DFT results

formula; symmetry; method; remark; net magnetization [Bohr magnetons per atom]
Co6 In1 Sc12; Im3̄; r²SCAN; -; 0.05
Bi1 O1 S1; I4/mmm; r2SCAN+rVV10; -; 0.00
La1 Pd6 Si4; P6̄m2; r²SCAN; -; 0.00
Pb3 Si1 Zr5; P6₃/mcm; r²SCAN; -; 0.00
Bi8 Ir1 O28 Si7; P1; r²SCAN; -; 0.00
Ag8 In7 Se8 Te8 Zr1; C2; r2SCAN+rVV10; the magnetic order is undecided; 0.03
Al2SnO4; Ama2; r²SCAN; -; 0.00
Be16 Bi1 Ge8 P31 Si8; P1; r2SCANh; -; 0.00
Al35 N36 Nb1; P3m1; r²SCAN; the magnetic order is undecided; 0.03
Ga1 O2 V1; C2/m; r2SCAN+U; -; 0.00
Ga1 Hf4 N3; P6₃/mmc; r²SCAN; -; 0.00
Be5 Ti4 Zr1; P4/mmm; r2SCAN+rVV10; -; 0.00